First-principles data

We ran HSE06 at r²SCAN's lattice on Hf on Al's site next to interstitial H in theta-Al2O3 (space group C2/m) (charge 0, Cs symmetry) and found that its H–Al separation averaged over 2 neighbours of the defect's hydrogen atom (100-site supercell, single-k-point sampling) is 1.787 Å.